diamond cubic Si in Fd-3m, #227, carbon–nitrogen complex (C_Si–Nᵢ), charge-state-specific ground-state geometry
functional: HSE06
ε(+1/0) − Ev: 0.42 eV
d(ET − EV)/dp, +1/0 level: -13 meV/GPa
pressure coefficient of the (+1/0) transition level relative to the conduction band, as depth below the CBM: -5 meV/GPa

an adatom of Si on free-standing monolayer h-BN
functional: rev-vdW-DF2
remark: such values missed their lab check
ε(+2/+1) − Ev: -1.69 eV
ε(+2/+1) − E_vac: -7.66 eV
ε(+1/0) − Ev: 0.63 eV
ε(+1/0) − E_vac: -5.34 eV
ε(0/−1) − Ev: 3.84 eV
ε(0/-1) − E_vac: -2.13 eV

Cr on Hf's site in free-standing monolayer 1T-HfSe2
functional: dielectric-dependent range-separated hybrid r²SCAN
remark: a shallow level, mostly set by the cell's size; depends on the cell's size; such values missed their lab check
ε(0/−1) − Ev: 0.54 eV
Ec − ε(0/−1): 1.51 eV
ε(0/-1) − E_vac: -5.95 eV

2H-MoS₂, manganese incorporated on the molybdenum sublattice (Mn_Mo)
functional: DD-RSH-CAM
remark: less sure for a partly filled d or f shell; a charge may not be stable; this method missed its lab check
ε(+1/0) − Ev: 0.18 eV
Ec − ε(+1/0): 1.29 eV
ε(0/−1) − Ev: 0.25 eV
Ec − ε(0/−1): 1.21 eV

β-Si₃N₄ in P6₃/m, #176, carbon interstitial defect (Cᵢ), spin magnetic moments of 2 and 1 μB in charge states 0 and -1, respectively
functional: HISS
remark: this method missed its lab check
ε(0/−1) − Ev: 3.02 eV
Ec − ε(0/−1): 3.60 eV

ferroelectric orthorhombic HfO₂, lead incorporated on the hafnium sublattice (Pb_Hf)
functional: HSE06
remark: spin-orbit coupling matters here, and is left out; the host's gap may be too narrow
ε(0/−2) − Ev: 3.15 eV
Ec − ε(0/−2): 2.92 eV

an extra Ru atom in amorphous Ga2O3, mean over cells' lowest sites
functional: r²SCAN+rVV10 on r²SCAN geometries
remark: not checked against measurements; a learned potential made the glass
ε(+4/+3) − Ev: 0.60 eV

Sc_W in free-standing monolayer 2H-WS₂
functional: r²SCAN+rVV10
remark: such values missed their lab check
ε(+1/0) − Ev: -0.13 eV
Ec − ε(+1/0): 2.10 eV
ε(+1/0) − E_vac: -6.08 eV
ε(0/−1) − Ev: 0.79 eV
Ec − ε(0/−1): 1.18 eV
ε(0/-1) − E_vac: -5.16 eV

zinc-blende SiGe, vanadium interstitial defect, atomically ordered alloy, net magnetization 2 μB/cell (q = +1), 1 μB/cell (q = 0), metastable structure at q = +1
functional: HSE06
remark: a lower electronic state was found; the spin is unsure
ε(+1/0) − Ev: 0.91 eV
Ec − ε(+1/0): 0.18 eV

monoclinic ZrHfO₄ in P2₁, #4, arsenic interstitial defect (Asᵢ), alloy with an ordered atomic arrangement
functional: r²SCAN with HSE06 band edges
remark: a lower state may be missing; an unsure finite-size correction; the host's gap may be too narrow
ε(+5/+3) − Ev: 2.09 eV
Ec − ε(+5/+3): 3.62 eV

zinc-blende GaAs in F-43m, Pb on Ga's site
functional: r²SCAN with HSE06 band edges
remark: spin-orbit coupling matters here, and is left out; this method missed its lab check
ε(+1/0) − Ev: 1.20 eV
Ec − ε(+1/0): 0.15 eV
experimental value: GaAs (F-43m): defect level below the conduction band 5.752 meV (for Pb, donor, Ga site)

4H-SiC, iron interstitial defect (Feᵢ), total magnetic moment 3 μB for q = +1 and 2 μB for q = 0, metastable configuration at q = 0
functional: HSE06
ε(+1/0) − Ev: 2.18 eV
Ec − ε(+1/0): 0.96 eV

GeSi3 in P-4m2, Be on Ge's site, an ordered alloy
functional: HSE06
remark: may be too deep; this method missed its lab check
ε(−1/−2) − Ev: 0.56 eV
Ec − ε(−1/−2): 0.36 eV

cubic GaSb, tin incorporated on the gallium sublattice (Sn_Ga)
functional: r²SCAN+rVV10 with HSE06 band edges + a hydrogenic model with r²SCAN's band mass
remark: an unsure finite-size correction; spin-orbit coupling matters here, and is left out; this method missed its lab check
ε(+1/0) − Ev: 0.88 eV
Ec − ε(+1/0): 0.00 eV

cubic SrTiO3 in Pm-3m, interstitial Ru
functional: G0W0 from r²SCAN + r²SCAN relaxation energies
remark: a lower state may be missing; less sure for a partly filled d or f shell; the host's gap is unsure; not converged with the cell's size; not checked against measurements
ε(+1/0) − Ev: 2.62 eV

substrate-free 1L 2H-MoTe₂ containing an intralayer Co interstitial
functional: r²SCAN+rVV10
remark: such values missed their lab check
ε(0/−1) − Ev: 0.93 eV
Ec − ε(0/−1): 0.24 eV
ε(0/-1) − E_vac: -4.15 eV